Calculations on 1T-FeI₂ with r²SCANh (remark: in its own antiferromagnetic order) yield a net moment of 0.0 μB/atom.
Calculations on Th7Rh3 (P63mc) with BEEF-vdW yield a net moment of 0.0 μB/atom.